Simulation summary

Compound & Symmetry & System & Method & Surface energy [J/m2] \\
\hline
Ni8Sb(1 1 0) slab & I4/mmm & d_slab = 10.6 Å & PET-OMat-S (machine-learned potential) & 2.44 \\